First-principles data

Task: estimate the the free ion's multiplets result for YbAgSn (space group P-6m2).
Answer: effective paramagnetic moment μ_eff of the isolated f-electron ion at 300 K 0.00 μB

Q: What does the free ion's multiplets give for Ho2CuSb4 (space group P42/nmc)?
A: The effective paramagnetic moment μ_eff of the isolated f-electron ion at 300 K is 10.5 μB.

Q: What does the free ion's multiplets give for Yb2P (space group R-3m)?
A: The effective paramagnetic moment μ_eff of the isolated f-electron ion at 300 K is 0.00 μB.